DFT results

The (101) surface of monoclinic Sr<sub>12</sub>Ti<sub>10</sub>GeSiO<sub>36</sub> (P2/m, #10) was studied in DFT-r2SCAN, where its surface energy equals 1.31 J/m2.